[PET-OMat-S (machine-learned potential)] W-Mn-Pt compound WMn2Pt (space group P4/mmm) (remark: without LO-TO splitting): highest zone-center phonon = 238 cm-1
[PBEsol] FeCu2Sn4 (space group I4/mmm) (remark: without LO-TO splitting): highest zone-center phonon = 183 cm-1